DFT results

| Compound | Symmetry | Case | Method | Remark | Energy relative to the unstrained structure [meV/atom] |
|---|---|---|---|---|---|
| Ge<sub>3</sub>Hg<sub>4</sub>SiTe<sub>4</sub> | P3m1 | -1.5% (0001) biaxial strain | r2SCAN+SOC | doubtful | 1.316 |